## As_Al defect 2.7 Å beneath the Al-terminated (110) surface of γ-TiAl, indices of the four-atom cell
rev-vdW-DF2 results
perpendicular height of arsenic measured from the outermost atoms of the clean surface: -2.72 angstrom
off-site relaxation distance of arsenic: 0.01 angstrom
nearest As–Al separation: 2.76 angstrom
nearest As–Ti separation: 2.80 angstrom
partial charge on As from Bader analysis: -1.55 e
maximum host-atom displacement: 0.08 angstrom

## isolated ZnO(11-20) slab of 14 cation planes built from the P6_3mc wurtzite phase, bare
one-shot HSE06 on r²SCAN+rVV10 orbitals and geometries results
remark: not checked against measurements; the k-mesh can miss a band edge
mean electron affinity χ of the two faces, referenced to the bulk conduction band minimum: 4.74 eV

## amorphous Ga-Zn oxide (Ga:Zn = 2:1), Ga atom (bonded to 6 O; 3.88 Å from the defect) at interstitial H (charge -1; as H on metal; nearest metals Zn at 1.7 Å, Zn at 1.8 Å, Zn at 1.9 Å, Ga at 3.1 Å and Ga at 3.5 Å)
r2SCAN results
remark: not checked against measurements; a learned potential made the glass; usually not the lowest form at this charge; includes a lasting rearrangement of the glass; without the cell's charged background, about 0.2 eV higher per unit of positive charge; with the core hole its sign may differ
initial-state Ga 1s binding energy relative to the average for gallium in the defect-free film: -0.09 eV
initial-state Ga 1s core-level shift (CLS) from the same atom's binding energy in the pristine structure: 0.22 eV

## P-4m2 phase of Si3Ge with boron substituted for 2.08% of its germanium atoms (2.5×10²⁰ dopants per cm³), ordered alloy, periodic array of neutral dopants, at the undoped r2SCAN lattice, no spin-orbit coupling
TASK on r²SCAN geometries results
remark: the same calculation in HSE06 missed its lab check
Drude effective mass for an equal density of holes in the rigid bands of the undoped host: 0.286 m_0
unscreened plasma energy of the undoped host in the rigid-band approximation at the same hole concentration: 1.10 eV

## GaN (wurtzite), Sc content 8.33% of cation sites, (0001) film at +3% biaxial strain, one quasi-random Ga44Sc4N48 cell, uniform polarization reversal through the layered hexagonal structure
r²SCAN+rVV10 results
cell volume per cation at the saddle point: 22.37 Å^3
c/a ratio at the saddle point: 1.435
calculated energy gap (at the transition state): 2.0 eV

## bare anatase TiO2 (101) slab, ligand transfer O* + Hhfac → O-H* + hfac*, which hands hfac to a top Ti atom (originally bonded to 5 O), 1.55 nm² cell
ωB97M-V//r²SCAN+rVV10 results
remark: not checked against measurements
reactant adsorption energy before reaction (negative means binding): -1.12 eV
reaction energy relative to the separated reactants: -1.21 eV
reaction energy (from the separated reactants to the product, in the surface's lowest form found): -1.52 eV

## Pt_Ni defect 1.4 Å beneath the Al-terminated (100) surface of NiAl
BEEF-vdW on rescaled rev-vdW-DF2 geometries results
remark: the same calculation in rev-vdW-DF2 missed its lab check on pure metals; the clean slab may be magnetic
formation energy of substitutional Pt on the Ni site, referenced to solid Pt and ferromagnetic solid Ni: -0.57 eV

## reaction Ru(Me-amd)* + H* → Ru* + HMe-amd* on Ru/Si-terminated CsCl-type RuSi(110), HMe-amd: N,N'-dimethylacetamidine, Me-amd: N,N'-dimethylacetamidinate
RPBE//rev-vdW-DF2 results
remark: only an estimate, as no saddle converged
ΔE‡ from the separately adsorbed reactants: 1.47 eV